Simulation summary

low-density non-crystalline InGaZnO$_4$ (mass density 5.53 g/cm³), Zn atom (with a share of the trapped electrons; neighbours O at 2.01, 2.05 and 2.14 Å; nearest metal Ga at 2.42 Å; 3.24 Å from the defect) at interstitial H (charge -1; as a hydroxyl; nearest metals Zn at 2.4 Å, Zn at 2.6 Å, In at 2.8 Å, Zn at 3.2 Å and In at 3.3 Å) by r2SCAN meta-GGA (remark: such values missed their lab check; a learned potential made the glass; metals trap two of the electrons, and in HSE06 such forms are almost never as stable as charge +1; the sign means little, as η is near 1) → C_Q (e²qQ/h) of ⁶⁷Zn -26.7 MHz, electric field gradient asymmetry parameter 0.92